Simulation summary

Crystal  Symmetry  Method  Magnetization M [μB per atom]
iron rhodium hydride (Fe₂Rh₂H)  Cmce  DFT-r2SCAN  1.6
calcium magnesium germanide (CaMgGe₂)  I4/mmm  DFT-r2SCAN  0.0
yttrium molybdenum iron silicide (Y₄MoFe₇Si₈)  C2  DFT-r2SCAN  0.9
Ti-Mo compound Ti₃Mo  R3̄m  DFT-r2SCAN  0.7
copper aluminum arsenide (Cu₃AlAs₂)  Cm  r2SCAN+rVV10  0.0
Li-Mn-Rh-Pt compound LiMn₂RhPt₂  P4/mmm  DFT-r2SCAN  0.0
LaSi3As5  Cmcm  r2SCAN+rVV10  0.0
zinc niobium telluride (Zn₂Nb₂Te₅)  P6₃/mmc  r2SCAN+rVV10  0.0